First-principles data

According to DFT (PBE), an arsenic atom occupying a silicon lattice site (next to 2 Si and 8 Ta) in Ta<sub>3</sub>WSi<sub>2</sub> in C2 (8.33% As) has an average DOS within approximately ±0.4 eV of the Fermi level of 0.639 states/eV per atom. At the PBE+D3(BJ) level, TaMo3S8 in Pmm2 shows an average DOS within approximately ±0.4 eV of the Fermi level of 0.231 states/eV per atom. According to DFT (PBE), Ga4P3N in P-43m has an average DOS within approximately ±0.4 eV of the Fermi level of 0.040 states/eV per atom and a ΔE<sub>mix</sub> vs. F-43m GaN and F-43m GaP of 150.5 meV per atom. At the TPSS level, a neutral Sb vacancy (site 2 of 2) in Ga3AlAs2Sb2 in P3m1 (32-atom cell) shows an average DOS within approximately ±0.4 eV of the Fermi level of 0.099 states/eV per atom.